Simulation summary

RPBE on rescaled r²SCAN geometries predicts that an extra F atom in amorphous W4N (in one cell, at the highest saddle of the easiest endless path, with nearby atoms W 2.03, W 2.05, W 2.38 Å away, without zero-point energy) (remark: not checked against measurements; for H in metallic glasses such barriers are mostly above the measured ones; a learned potential made the glass) has an activation energy of permeability (per atom, from F2 gas) of 0.61 eV.
r2SCAN gives an additional O atom in a-ZrB2 (one amorphous cell, bottleneck saddle of the minimum-barrier percolation path, B 1.49 Å, Zr 2.08 Å, Zr 2.11 Å, Zr 2.15 Å nearby, zero-point energy excluded) (remark: not checked against measurements; for H in metallic glasses such barriers are mostly above the measured ones; a learned potential made the glass) an activation energy of permeability (per atom, from triplet-state O2 gas) of -1.25 eV.
RPBE on rescaled r²SCAN geometries gives an additional F atom in a-W36Si14N50 (averaged over supercells, no ZPE correction) (remark: not checked against measurements; a cell of the glass isn't fully settled; the settled glass's own saddles weren't calculated, which makes the barrier unsure; an unconverged hop may be higher; for H in metallic glasses such barriers are mostly above the measured ones; a learned potential made the glass) an activation energy of permeability (per atom, from F2 gas) of -0.16 eV.
PBEsol on rescaled r²SCAN geometries gives an additional N atom in a-TaC (one amorphous cell, bottleneck saddle of the minimum-barrier percolation path, C 1.46 Å, Ta 1.93 Å, Ta 1.96 Å, Ta 2.46 Å nearby, zero-point energy excluded) (remark: not checked against measurements; for H in metallic glasses such barriers are mostly above the measured ones; a learned potential made the glass) an activation energy of permeability (per atom, from N2 gas) of 1.77 eV.
RPBE on rescaled r²SCAN geometries predicts that an additional H atom in a-Ti47N33O20 (averaged over supercells, no ZPE correction) (remark: not checked against measurements; for H in metallic glasses such barriers are mostly above the measured ones; a learned potential made the glass) has an activation energy of permeability (per atom, from H2 gas) of 1.31 eV and an Ea,diff of 1.62 eV.
r2SCAN predicts that an extra Cl atom in amorphous Ru72B28 (mean over cells, without zero-point energy) (remark: not checked against measurements; one hop may have a higher saddle; leaves out a cell with no converged saddle; for H in metallic glasses such barriers are mostly above the measured ones; a learned potential made the glass) has an activation energy of permeability (per atom, from Cl2 gas) of 4.56 eV.
PBEsol on rescaled r²SCAN geometries predicts that an additional Cl atom in a-Ru37Ta37N26 (averaged over supercells, no ZPE correction) (remark: not checked against measurements; an unconverged hop may be higher; leaves out a cell with no converged saddle; for H in metallic glasses such barriers are mostly above the measured ones; a learned potential made the glass) has an activation energy of permeability (per atom, from Cl2 gas) of 3.40 eV.
RPBE on rescaled r²SCAN geometries gives an additional B atom in a-Ta36Si14N50 (averaged over supercells, no ZPE correction) (remark: not checked against measurements; the glass itself settled at a saddle, which makes this unsure; for H in metallic glasses such barriers are mostly above the measured ones; a learned potential made the glass) an activation energy of permeation per atom, relative to α-rhombohedral B of 2.18 eV.
PBEsol on rescaled r²SCAN geometries gives an additional F atom in a-Ta50Si20N30 (one amorphous cell, bottleneck saddle of the minimum-barrier percolation path, Ta 2.02 Å, Ta 2.27 Å, N 2.36 Å nearby, zero-point energy excluded) (remark: not checked against measurements; for H in metallic glasses such barriers are mostly above the measured ones; a learned potential made the glass) an activation energy of permeability (per atom, from F2 gas) of -0.37 eV.
PBEsol on rescaled r²SCAN geometries gives an additional B atom in a-WN (one supercell, at the highest saddle point of the lowest-barrier percolating path, neighbors N 1.43, W 2.11, W 2.43, W 2.55, W 2.59, W 2.69 Å, no zero-point energy) (remark: not checked against measurements; one hop may have a higher saddle; an unconverged hop may be higher; for H in metallic glasses such barriers are mostly above the measured ones; a learned potential made the glass) an activation energy of permeation per atom, relative to α-rhombohedral B of 1.74 eV.
RPBE on rescaled r²SCAN geometries predicts that an additional C atom in a-Ti42C17N41 (in one cell, at the highest saddle of the easiest endless path, with nearby atoms N 2.03, Ti 2.05, Ti 2.08, Ti 2.10, Ti 2.21, N 2.27, Ti 2.30 Å away, without zero-point energy) (remark: not checked against measurements; an unconverged hop may be higher; exchange with the host's own atoms wasn't searched, and may be easier; for H in metallic glasses such barriers are mostly above the measured ones; a learned potential made the glass) has a permeation activation energy per atom relative to diamond of 3.23 eV.
r2SCAN gives an additional F atom in a-WN (averaged over supercells, no ZPE correction) (remark: not checked against measurements; a cell of the glass isn't fully settled; the settled glass's own saddles weren't calculated, which makes the barrier unsure; for H in metallic glasses such barriers are mostly above the measured ones; a learned potential made the glass) an activation energy of permeability (per atom, from F2 gas) of -0.06 eV.
PBEsol on rescaled r²SCAN geometries predicts that an additional N atom in a-Ir45Ta55 (in one cell, at the highest saddle of the easiest endless path, with nearby atoms Ta 1.93, Ir 1.97, Ta 2.16, Ta 2.22 Å away, without zero-point energy) (remark: not checked against measurements; for H in metallic glasses such barriers are mostly above the measured ones; a learned potential made the glass) has an activation energy of permeability (per atom, from N2 gas) of 0.22 eV and an Ea,diff of 3.13 eV.
RPBE on rescaled r²SCAN geometries predicts that an additional O atom in a-Ru50Ti50 (in one cell, at the highest saddle of the easiest endless path, with nearby atoms Ti 1.92, Ti 2.00, Ti 2.02, Ru 2.11, Ru 2.19 Å away, without zero-point energy) (remark: not checked against measurements; for H in metallic glasses such barriers are mostly above the measured ones; a learned potential made the glass) has an activation energy of permeability (per atom, from triplet-state O2 gas) of -1.80 eV and an Ea,diff of 1.70 eV.
RPBE on rescaled r²SCAN geometries predicts that an additional O atom in a-Ti42C17N41 (averaged over supercells, no ZPE correction) (remark: not checked against measurements; an unconverged hop may be higher; a cell of the glass isn't fully settled; the settled glass's own saddles weren't calculated, which makes the barrier unsure; for H in metallic glasses such barriers are mostly above the measured ones; a learned potential made the glass) has an activation energy of permeability (per atom, from triplet-state O2 gas) of -0.29 eV.
PBEsol on rescaled r²SCAN geometries gives an extra H atom in amorphous W4N (mean over cells, without zero-point energy) (remark: not checked against measurements; for H in metallic glasses such barriers are mostly above the measured ones; a learned potential made the glass) an activation energy of permeability (per atom, from H2 gas) of 0.56 eV and an Ea,diff of 0.94 eV.